First-principles data

SiH3CH3(ads) → SiH2CH3(ads) + H(ads) on C54 TiSi2(111) (Si termination, C6H6 precoverage 1.7 nm⁻²), 1.82 nm² cell by optB88-vdW//rev-vdW-DF2 (remark: the same calculation in rev-vdW-DF2 missed its lab check on clean surfaces' barriers; it binds differently on the clean surface; the clean surface's cell may differ in width; the clean surface's value is doubtful) -> change in apparent activation energy relative to the clean surface, both measured from the gas phase -0.08 eV
ZrO2(001) (monoclinic phase, bare surface), etch step CF3I(g) → CF3 (on 1 O and 1 Zr) + I (on 2 Zr), with the surface's O-Zr formed (CF3I breaking its C-I bond), 1.07 nm² cell by RPBE//r2SCAN+rVV10 (remark: not checked against measurements; the surface is metastable, as it has a lower form) -> binding energy of the reactant on the surface before reaction (negative if bound) 0.21 eV, E(product) − E(separated reactants) -0.96 eV